LAK on r²SCAN geometries gives an O atom (bonded to 1 Ga and 3 Zn at 1.84 to 2.21 Å) in amorphous InGaZnO4 of low density (5.53 g/cm³) (defect-free, quenched sample 5) (remark: such values missed their lab check; a learned potential made the glass) a quadrupole coupling C_Q of ¹⁷O of -4.26 MHz.